formula; symmetry; functional; K0 [GPa]
Co₃CrSe₄; P4̄3m, No. 215; r2SCAN meta-GGA; 36
Sr7Pt3; Pnma; r2SCAN meta-GGA; 30